Computed values

monoclinic TiSi3C4 (010) surface [Cm, no. 8], 7.8 Å slab | HSE | mean distance to the nearest neighbour 1.843 Å | distance between the film's outermost nuclei 6.592 Å | shortest distance between two atoms 1.763 Å
orthorhombic Sr3InAlSi2 (010) surface [Imm2, no. 44], 9.5 Å slab | r²SCAN | mean distance to the nearest neighbour 2.850 Å | distance between the film's outermost nuclei 7.692 Å | shortest distance between two atoms 2.479 Å